Simulation summary

When an In atom (bonded to 6 O at 2.12 to 2.37 Å) in amorphous ternary oxide containing indium and zinc in a mole ratio of 2 to 1 (no defects, quench #4) is calculated with r²SCAN (remark: such values missed their lab check, which had only other elements; a learned potential made the glass), the quadrupole coupling C_Q of ¹¹⁵In is 229 MHz and the field-gradient asymmetry η is 0.49. We ran LAK on r2SCAN geometries on an In atom (bonded to 5 O; to 6 O without the defect; 2.50 Å from the defect) at an O vacancy (charge +2; the missing O was bonded to 2 In and 2 Zn; nearest metals Zn at 2.2 Å, In at 2.5 Å, Zn at 2.6 Å, In at 2.7 Å and Zn at 3.6 Å) in amorphous In-Ga-Zn oxide (In:Ga:Zn = 3:1:1) (remark: such values missed their lab check, which had only other elements; a learned potential made the glass) and found that its quadrupole coupling C_Q of ¹¹⁵In is -291 MHz.